At the r2SCAN level, an O atom (bonded to 3 Ga at 1.86 to 1.93 Å) in amorphous Ga2O3 (defect-free, quenched sample 8) (remark: such values missed their lab check; a learned potential made the glass) shows a ¹⁷O quadrupole coupling constant (C_Q) of 6.12 MHz and an asymmetry parameter η of the electric field gradient tensor of 0.58.
At the HSE06 on r²SCAN geometries level, an O atom (of a hydroxyl; neighbours Ga at 1.92 Å (which has 4 O), Ga at 1.94 Å (5 O); H at 0.990 Å; 0.99 Å from the defect) at interstitial H (charge +1; as a hydroxyl; nearest metals Ga at 2.4 Å, Ga at 2.4 Å, Ga at 2.6 Å, Ga at 2.9 Å and Ga at 2.9 Å) in amorphous Ga-Zn-O with Ga:Zn = 2:1 (remark: such values missed their lab check; a learned potential made the glass; includes a lasting rearrangement of the glass) shows a ¹⁷O quadrupole coupling constant (C_Q) of 6.47 MHz and an asymmetry parameter η of the electric field gradient tensor of 0.49.
According to HSE06 on r²SCAN geometries, an O atom (bonded to 2 In and 1 Zn; to 2 In and 2 Zn without the defect; 2.38 Å from the defect) at an O vacancy (charge 0; the missing O was bonded to 3 In and 1 Zn; nearest metals In at 1.6 Å, Zn at 1.8 Å, In at 2.0 Å, In at 2.9 Å and In at 3.7 Å) in amorphous In-Zn-O with In:Zn = 2:1 (remark: such values missed their lab check; a learned potential made the glass; includes a lasting rearrangement of the glass) has a ¹⁷O quadrupole coupling constant (C_Q) of 4.49 MHz.
At the HSE06 on r²SCAN geometries level, an O atom (bonded to 2 In, 1 Ga and 1 Zn; 2.90 Å from the defect) at interstitial H (charge +1; as a hydroxyl; nearest metals In at 2.5 Å, In at 2.6 Å, In at 2.6 Å, In at 2.7 Å and Ga at 2.8 Å) in In-Ga-Zn oxide (amorphous, 4:1:1 metal atomic ratio) (remark: such values missed their lab check; a learned potential made the glass) shows a ¹⁷O quadrupole coupling constant (C_Q) of -2.07 MHz.
At the HSE06 on r²SCAN geometries level, an O atom (bonded to 1 Ga and 3 Zn; 3.41 Å from the defect) at an O vacancy (charge 0; the missing O was bonded to 1 Ga and 3 Zn; nearest metals Ga at 1.5 Å, Zn at 1.6 Å, Zn at 2.7 Å, Zn at 2.8 Å and Zn at 3.1 Å) in amorphous Ga-Zn-O with Ga:Zn = 1:5 (remark: such values missed their lab check; a learned potential made the glass) shows a ¹⁷O quadrupole coupling constant (C_Q) of 1.72 MHz.
At the r2SCAN level, an O atom (bonded to 1 Ga and 2 Zn at 1.90 to 2.01 Å) in amorphous In-Ga-Zn oxide (In:Ga:Zn = 1:3:6) (defect-free, quenched sample 6) (remark: such values missed their lab check; a learned potential made the glass) shows a ¹⁷O quadrupole coupling constant (C_Q) of 5.01 MHz and an asymmetry parameter η of the electric field gradient tensor of 0.61.
According to r2SCAN, an O atom (bonded to 2 In and 1 Ga at 1.91 to 2.14 Å) in amorphous In-Ga oxide (In:Ga = 2:1) (defect-free, quenched sample 7) (remark: such values missed their lab check; a learned potential made the glass) has a ¹⁷O quadrupole coupling constant (C_Q) of 4.85 MHz and an asymmetry parameter η of the electric field gradient tensor of 0.45.
According to HSE06 on r²SCAN geometries, an O atom (bonded to 1 Ga and 3 Zn; 3.16 Å from the defect) at an O vacancy holding one H (charge -1; as H on metal; the missing O was bonded to 1 Ga and 3 Zn; nearest metals Zn at 1.8 Å, Zn at 1.9 Å, Ga at 2.3 Å, Zn at 2.4 Å and Zn at 3.3 Å) in amorphous Ga-Zn-O with Ga:Zn = 1:2 (remark: such values missed their lab check; a learned potential made the glass; metals trap two of the electrons, and in HSE06 such forms are almost never as stable as charge +1; includes a lasting rearrangement of the glass) has a ¹⁷O quadrupole coupling constant (C_Q) of -3.75 MHz.
According to HSE06 on r²SCAN geometries, an O atom (bonded to 2 Ga and 1 Zn; 3.27 Å from the defect) at an O vacancy (charge 0; the missing O was bonded to 1 Ga and 2 Zn; nearest metals Ga at 1.4 Å, Zn at 1.5 Å, Zn at 1.8 Å, Ga at 3.3 Å and Ga at 3.4 Å) in amorphous Ga-Zn-O with Ga:Zn = 1:1 (remark: such values missed their lab check; a learned potential made the glass) has a ¹⁷O quadrupole coupling constant (C_Q) of 5.06 MHz.
According to r2SCAN, an O atom (neighbours In at 2.12 Å (which has 5 O), In at 2.19 Å (4 O), In at 2.33 Å (5 O), Zn at 2.37 Å (4 O); 2.43 Å from the defect) at an O vacancy (charge +2; the missing O was bonded to 3 In; nearest metals In at 2.3 Å, In at 2.5 Å, In at 2.8 Å, In at 3.2 Å and In at 3.2 Å) in amorphous In-Zn-O with In:Zn = 5:1 (remark: such values missed their lab check; a learned potential made the glass) has a ¹⁷O quadrupole coupling constant (C_Q) of 2.88 MHz and an asymmetry parameter η of the electric field gradient tensor of 0.68.
According to LAK on r²SCAN geometries, an O atom (bonded to 2 Ga and 1 Zn; 3.32 Å from the defect) at an O vacancy holding one H (charge +1; as H on metal; the missing O was bonded to 3 Ga; nearest metals Ga at 1.6 Å, Ga at 2.0 Å, Ga at 3.0 Å, Ga at 3.1 Å and Zn at 3.3 Å) in amorphous Ga-Zn-O with Ga:Zn = 5:1 (remark: such values missed their lab check; a learned potential made the glass; includes a lasting rearrangement of the glass) has a ¹⁷O quadrupole coupling constant (C_Q) of 5.00 MHz.
At the LAK on r²SCAN geometries level, an O atom (bonded to 3 Ga; 2.89 Å from the defect) at an O vacancy (charge 0; the missing O was bonded to 1 In and 2 Ga; nearest metals Ga at 1.3 Å, Ga at 1.8 Å, In at 2.4 Å, Ga at 3.3 Å and Ga at 3.6 Å) in amorphous In-Ga-O with In:Ga = 1:5 (remark: such values missed their lab check; a learned potential made the glass) shows a ¹⁷O quadrupole coupling constant (C_Q) of 4.24 MHz.